Simulation summary

crystal & symmetry & case & theory & remark & result \\
\hline
La$_{3}$As$_{2}$Bi & P$\bar{3}$m1, no. 164 & - & MACE-MPA-0 (machine-learned potential) & - & minimum optical phonon frequency ω$_{min}$ at the Γ point (imaginary modes negative) 65.21 cm^-1 \\
BaAgGa$_{3}$ & I$\bar{4}$m2, no. 119 & - & PET-MAD-S 1.6 (machine-learned potential) & - & ΔH$_{f}$ -0.45 eV per atom \\
CsRbHCl & R3m, no. 160 & ε$_{biax}$ = +1.6% in the (0001) plane & r²SCAN & without LO-TO splitting & maximum zone-center phonon frequency (no LO-TO splitting) 541 cm^-1 \\
BaY2S3 & P-3m1 & - & GGA-PBEsol & - & compression modulus 80 GPa \\
ordered Cd$_{0.5}$Zn$_{0.5}$Se$_{0.75}$Te$_{0.25}$ & Pm, no. 6 & under +6.75% shear between [001] and [010] & r²SCAN & - & elastic strain energy 7.308 meV/atom; stress in shear 1.275 GPa \\
HfZrB2 & Amm2 & - & HSE & - & atomic volume 13.2 Å^3/atom \\
TaV$_{2}$W$_{2}$Mo & Amm2, no. 38 & - & PET-OMAD-S (machine-learned potential) & without LO-TO splitting & maximum zone-center phonon frequency (no LO-TO splitting) 291 cm^-1 \\
Y$_{2}$AlSi$_{3}$ & Imm2, no. 44 & - & MS2 & doubtful: it includes the strain energy of another functional's geometry & ΔH$_{f}$ -0.54 eV per atom \\
ordered TiSiTe$_{0.5}$Se$_{0.5}$ & P4mm, no. 99 & cell parameters taken from Zr$_{2}$Si$_{2}$TeSe & GGA-PBEsol & - & theoretical VBM–CBM gap 0.00 eV \\
ordered Ga$_{0.25}$Al$_{0.75}$P$_{0.25}$Sb$_{0.75}$ & Pm, no. 6 & cell parameters taken from GaAl$_{3}$PAs$_{3}$ & r²SCAN & doubtful: two programs disagree under PBEsol & mean nearest-neighbor separation 2.376 Å; mean Sb-site bond distance (CN = 4) 2.497 Å \\
monoclinic Sc6IrRuPt4 & C2/m & - & r²SCAN & - & mass density 10.78 g/cm³; mean nearest-neighbor separation 2.783 Å; a-axis lattice constant 13.74 Å; lattice parameter b 4.577 Å; lattice parameter c 8.015 Å; conventional unit cell angle β 124.8 deg \\
Cu2InGaTe4 & I-42m & - & DFT-LDA & - & minimum optical phonon frequency ω$_{min}$ at the Γ point (imaginary modes negative) 44.44 cm^-1 \\
BaNiSn$_{2}$ & R$\bar{3}$m, no. 166 & - & r²SCAN & - & electrical resistivity at 300 K 21.1 micro-ohm cm \\
ordered InP$_{0.25}$As$_{0.25}$Sb$_{0.5}$ & R3m, no. 160 & at 0.5 GPa & r²SCAN & - & a-axis lattice constant 4.428 Å; lattice parameter c 43.48 Å; mass density 5.455 g/cm³; mean nearest-neighbor separation 2.669 Å; shortest In–neighbor distance in the first coordination shell 2.564 Å; longest In bond length in the first coordination shell 2.828 Å \\
ErTeF & P4/nmm, no. 129 & - & GGA-PBEsol & - & net magnetization 0.89 μB/atom \\
ordered Al$_{0.25}$In$_{0.75}$S$_{2}$ & Cm, no. 8 & - & rVV10 & doubtful & hole effective mass m$_{h}$* harmonically averaged over directions 0.777 m_0 \\
RuPtO$_{4}$ & Cmmm, no. 65 & - & r²SCAN & - & longest Ru bond length in the first coordination shell 1.979 Å \\
Zr$_{3}$V$_{2}$Zn & P4/mmm, no. 123 & - & LDA (VWN) & not the ground state; doubtful & electronic density of states near the Fermi level (within about 0.2 eV) 1.616 states/eV per atom \\
ordered Nb$_{0.25}$Ta$_{0.75}$ & Immm, no. 71 & at 8 GPa & HSE & - & atomic volume 17.4 Å^3/atom \\
Ba$_{3}$HfZrTiO$_{9}$ & P3m1, no. 156 & - & MACE-MPA-0 (machine-learned potential) & - & atomic volume 14.4 Å^3/atom \\
La$_{2}$AsSe & P4/mmm, no. 123 & - & N12 & - & elastic stiffness coefficient c$_{13}$ 19.00 GPa; elastic stiffness coefficient c$_{33}$ 175.7 GPa; elastic stiffness coefficient c$_{44}$ 23.85 GPa; Poisson's ratio from the Hill-averaged bulk and shear moduli 0.266; v$_{L}$ (polycrystal) 4.352 km s⁻¹; shear sound speed (polycrystalline) 2.458 km s⁻¹ \\
GaAl$_{5}$P$_{3}$As$_{3}$ & Pmm2, no. 25 & cell parameters taken from GaAl$_{5}$P$_{3}$Sb$_{3}$ & mTASK & - & theoretical E$_{g}$^dir 2.605 eV \\
ordered RuSi$_{0.5}$Ge$_{1.5}$ & P3m1, no. 156 & - & optPBE-vdW & - & ΔH$_{f}$ 0.18 eV per atom \\
SrRhSn & P4/nmm, no. 129 & - & r²SCAN & - & a-axis lattice constant 4.546 Å; lattice parameter c 7.502 Å; mass density 6.623 g/cm³; mean nearest-neighbor separation 2.878 Å; shortest Sr–neighbor distance in the first coordination shell 3.274 Å; longest Sr bond length in the first coordination shell 3.348 Å \\
La$_{6}$IrO$_{12}$ & R$\bar{3}$, no. 148 & - & r2SCAN0 & - & largest local spin magnetic moment μ$_{spin}$ 1.362 Bohr magnetons \\
Lu$_{2}$Hf$_{2}$O$_{7}$ pyrochlore & - & - & r2SCAN+D3(BJ)-ATM & - & effective mass of electrons 0.55 m_0 \\
Pb$_{6}$ZnTe$_{7}$ & I4/mmm, no. 139 & - & r²SCAN & - & theoretical E$_{g}$^dir 0.975 eV \\
NaBeP & P6$_{3}$/mmc, no. 194 & - & GGA-PBEsol & - & theoretical VBM–CBM gap 1.35 eV \\
ordered Hg$_{0.5}$Zn$_{0.5}$Se$_{0.75}$Te$_{0.25}$ & R3m, no. 160 & - & r²SCAN & doubtful: the gap is so narrow that the bands may be crossed or inverted & theoretical VBM–CBM gap 0.11 eV \\
Zn4HgTe5 & R3m & - & BEEF-vdW & - & theoretical VBM–CBM gap 0.21 eV \\
CsGeSbI6 & P312 & - & PET-OMAD-S (machine-learned potential) & - & ΔH$_{f}$ -0.76 eV per atom \\
PbSn3Te3Se & Amm2 & - & SG4 & doubtful: the cells may differ in a second way, such as a distortion that only some of them made, so their differences needn't come from the stated change & highest Γ-point phonon frequency of the simulation cell 128.7 cm^-1 \\